Formula; Symmetry; Case; Method; Remark; Result
NaLa2OsO6; P21/c; at 600 K; DFT-r2SCAN; -; "κph 1.8 W/m·K; isotopically pure lattice thermal conductivity 1.8 W/m·K; lattice thermal conductivity κL for 100 nm grains 1.5 W/m·K; phononic thermal diffusivity 0.61 mm²/s; isochoric heat capacity per unit volume 2.90 MJ/(m³ K); anharmonic linewidth/frequency (heat-capacity-weighted, %) 6.3"
rhombohedral NiTiF₆; R3̄; at 300 K; r2SCAN+U; -; "phonon frequency below which 50% of the heat is carried for a grain size of 100 nm 84 cm^-1; phonon frequency below which 90% of the heat is carried for a grain size of 100 nm 261 cm^-1"
tetragonal ordered MgTe₀.₅Se₀.₅; I4̄2d; p-type conduction; HSE06+SOC; -; "maximum PF/τ at 300 K 9.8 ×10¹⁰ W/(m K² s); maximum PF/τ at 600 K 23 ×10¹⁰ W/(m K² s); maximum PF/τ at 900 K 30 ×10¹⁰ W/(m K² s)"
monoclinic PdBr₂; C2/c; electrons in the conduction band; HSE06+SOC; -; maximum PF/τ at 300 K with a Seebeck coefficient of at least 100 μV/K in magnitude 9.9 ×10¹⁰ W/(m K² s)
BaSr3O4; Cmmm; -; DFT-r2SCAN; -; mean coefficient of linear thermal expansion at 1000 K 14.5 ppm/K
rhombohedral Sr₅Cr₅O₁₄; R3̄m; -; r2SCAN+U; has imaginary modes; frequency of the most unstable phonon mode -109 cm^-1
orthorhombic ordered Mg₀.₅Cd₀.₅Te; Pmc2₁; -; r2SCAN and r2SCAN+rVV10; -; "largest linear electro-optic coefficient 3.83 pm/V; max. electro-optic FOM (n³r) 56.7 pm/V; maximum electro-optic figure of merit n³r/ε (ε along the field) 6.43 pm/V"
La₂Sn₂O₇ pyrochlore; -; -; DFT-r2SCAN; -; "highest phonon frequency ω_max 703 cm^-1; DOS-weighted average phonon frequency ωav 324 cm^-1; Debye temperature from the mean phonon frequency 621 K; width of the largest phonon bandgap 57 cm^-1; energy of zero-point lattice vibrations 60.2 meV per atom; cv at 298 K 0.349 J/g·K"
monoclinic Sr₂BiScO₆; P2₁/c; electrons in the conduction band; HSE06+SOC; -; "600 K Seebeck coefficient when doped to 1e+18 carriers per cubic centimeter -618 uV/K; 600 K Seebeck coefficient when doped to 1e+19 carriers per cubic centimeter -421 uV/K; 600 K Seebeck coefficient when doped to 1e+20 carriers per cubic centimeter -234 uV/K; 600 K Seebeck coefficient when doped to 1e+21 carriers per cubic centimeter -90 uV/K"
monoclinic Rb₂PaF₇; C2/c; p-type conduction; r2SCAN+SOC; The holes are so heavy that they may hop rather than move in bands, which the calculation assumes; "maximum PF/τ at 300 K 2.9 ×10¹⁰ W/(m K² s); maximum PF/τ at 600 K 2.7 ×10¹⁰ W/(m K² s); maximum PF/τ at 900 K 2.6 ×10¹⁰ W/(m K² s)"
monoclinic BaAgNbSe₄; P2₁/m; -; DFT-HSE06; -; "ε∞ 6.26; refractive index 2.50; linear birefringence 0.168; reflectance R (hν < Eg) 0.184; αe 30.4 Å³ per formula unit"
orthorhombic SrLaCuSe₂S; Cmcm; -; r2SCAN and r2SCAN+rVV10; -; static dielectric constant 14
double perovskite La₂NiTiO₆; -; -; r2SCAN+U; without LO-TO splitting; highest-frequency Γ mode without LO–TO splitting 710 cm^-1
rhombohedral Al₂SnO(BO₃)₂; R32; -; DFT-r2SCAN; -; "dimensionless Fröhlich coupling strength for electrons 6.88; hole–LO-phonon Fröhlich coupling αh 10.7; average energy of the polar longitudinal-optic modes 43 meV"
hexagonal La₃CdAlS₇; P6₃; -; DFT-r2SCAN; signs depend on the cell's orientation; "piezoelectric constant e14 -0.01 C/m²; piezoelectric constant e15 0.09 C/m²; piezoelectric constant e31 0.04 C/m²; piezoelectric constant e33 -1.65 C/m²"
monoclinic Li₃TaO₄; C2/m; -; DFT-r2SCAN; -; "highest phonon frequency ω_max 827 cm^-1; highest long-wavelength LO phonon frequency ωLO 826 cm^-1; DOS-weighted average phonon frequency ωav 378 cm^-1; Debye temperature from the mean phonon frequency 725 K; width of the largest phonon bandgap 0 cm^-1; energy of zero-point lattice vibrations 70.2 meV per atom"